First-principles data

At the GGA-PBEsol level, CsSnTe2S (No. 1) shows a harmonic mean of the directional hole effective masses of 0.715 m₀, a shear modulus (VRH average) of 6.71 GPa, an E_Hill of 17.47 GPa, a max. Γ phonon freq. (computed cell) of 319.9 1/cm, a Poisson's ratio (Voigt–Reuss–Hill average) of 0.302 and a longitudinal acoustic velocity (polycrystalline average) of 2.216 km/s. At the r²SCAN level, Ba2IrZnN (P4/mmm) shows an average volume per atom of 25.4 Å³/atom. At the r²SCAN level, Hf3NbNi2 (No. 42) shows a calculated electronic band gap of 0.00 eV. According to PET-OMat-S (machine-learned potential), Na4H2O2BrCl (No. 6) has an average volume per atom of 16.7 Å³/atom.